Computed values

When In-doped wurtzite AlN with In on 16.7% of cation sites, confined to alternate (0001) planes (σ = 0, Al₄₀In₈N₄₈ supercell) is calculated with r2SCAN+rVV10, the static dielectric constant perpendicular to c at fixed strain is 8.44 and the clamped static relative permittivity along the c axis is 9.61.
When La-doped wurtzite AlN with La on 25% of cation sites, confined to alternate (0001) planes (σ = 0, Al₃₆La₁₂N₄₈ supercell) is calculated with DFT-r2SCAN, the static dielectric constant perpendicular to c at fixed strain is 13.53 and the clamped static relative permittivity along the c axis is 12.80.